{"formula": "CrFeAlB2", "sg": "Amm2", "xc": "r2SCAN", "D(EF) [per eV per atom]": 0.15}